## RbKOsO2F4 (Cm)
DFT-r2SCAN results
mixing enthalpy with respect to C2/m K2OsO2F4 and C2/m Rb2OsO2F4: 4.219 meV/atom